Calculated properties

crystal  symmetry  case  functional  remark  result
Cs2AgAlF6  Fm-3m  -  PBE  -  theoretical lowest direct band-gap energy E_dir 3.527 eV
HfSi₄C₅  #160  -  TPSS  doubtful: it includes the strain energy of another functional's geometry  ΔHf -0.3 eV atom⁻¹
titanium boride Ti₂B  #227  -  LAK  doubtful: it includes the strain energy of another functional's geometry  ΔHf -0.2 eV atom⁻¹
lithium barium phosphide LiBaP  #187  at the lattice parameters of LiBaAs  PBE0  -  theoretical lowest direct band-gap energy E_dir 2.038 eV
V₆PN₂  #149  -  PET-OMAD-S (machine-learned potential)  -  polycrystalline shear modulus in the Voigt-Reuss-Hill approximation 98.47 GPa; E_Hill 257.4 GPa; single-crystal elastic constant C11 327.2 GPa; single-crystal elastic constant C12 157.4 GPa; single-crystal elastic constant C13 170.8 GPa; single-crystal elastic constant C33 351.9 GPa
In2MoO6  P42/mnm  -  CHGNet 0.3.0 (machine-learned potential)  without LO-TO splitting  top zone-centre optical mode 757 1/cm
indium sulfide In₂S₃  #166  -1% strain applied along the [1-100] axis  PBE+D3(BJ)  -  E_strain 0.678 meV atom⁻¹; uniaxial stress (+ tensile, − compressive) -0.963 GPa
lead zinc sulfide PbZnS₂  #160  -  LDA  -  volume per atom 25 Å3/atom
cesium gold telluride Cs₃AuTe  #194  -  r2SCAN+D3(BJ)  -  volume per atom 61 Å3/atom
ZrSn₂S₅Se  #156  -  r2SCAN+D3(BJ)  -  hole conductivity effective mass (directional harmonic mean) 0.609 mₑ
BaSn₂PAs  #99  -  PET-MAD-S 1.6 (machine-learned potential)  -  single-crystal elastic constant C11 50.79 GPa; single-crystal elastic constant C12 34.15 GPa; single-crystal elastic constant C13 20.46 GPa; single-crystal elastic constant C33 49.35 GPa; single-crystal elastic constant C44 -6.34 GPa
Na3BN2  P21/c  +1.6% biaxial strain in the (100) plane  PBEsol  -  average electron effective mass 0.45 mₑ